Calculated properties

compound & space group & functional & 44 component of the elastic stiffness tensor in Voigt notation [GPa] & 55 component of the elastic stiffness tensor in Voigt notation [GPa] & 66 component of the elastic stiffness tensor in Voigt notation [GPa] \\
\hline
chromium rhodium boride Cr$_2$RhB$_2$ & Immm, #71 & r2SCAN & 29.7 & 163 & 192 \\